{"formula": "Mg3N2 (magnesium nitride)", "sg": "No. 167", "case": "(11-20) surface plane, slab thickness = 8.1 Å", "xc": "SevenNet-0 (machine-learned potential)", "E_surf [J/m2]": 1.30}
{"formula": "ordered GaP0.8As0.2", "sg": "No. 119", "case": "(100) surface plane, slab thickness = 3.9 Å", "observed": "bulk GaP0.8As0.2 (alloy, F-43m): band gap 2.06 eV (polycrystal, indirect, photovoltaic and luminescence)", "xc": "r2SCAN meta-GGA", "calculated energy band gap [eV]": 2.02}